Calculated properties

Crystal & Symmetry & Case & Method & Remark & Result \\
\hline
Zr3GeO8 & I-42m & Pd substituting for Ge, 1 in 4 & MACE-MPA-0 (machine-learned potential) & - & substitution energy 5.91 eV \\
lithium borocarbide & P6₃/mmc & (112̄0)-oriented surface, 4.1 Å film & DFT (PBEsol) & - & electron affinity 3.75 eV \\
Pd-Au-In compound Pd₁₅AuIn₈ & Cm & - & HSE06 hybrid DFT & - & density of states within about 0.4 eV of the Fermi level 0.291 states/eV per atom \\
thorium chromium sulfide ThCrS₃ & Pnma & - & TM & not the ground state & magnetic moment 0.40 μB/atom \\